DFT results

monoclinic TaHfCa$_{2}$N$_{4}$ (P2/m)
functional: DFT (PBEsol)
DOS near E$_{F}$ (about ±0.2 eV): 0.185 states/eV per atom
arithmetic mean of the Voigt and Reuss shear moduli: 150.1 GPa
VRH-averaged elastic modulus E: 359.0 GPa
ν$_{H}$: 0.196
v$_{L}$ (polycrystal): 6.868 km/s
speed of sound (shear waves, polycrystal): 4.223 km/s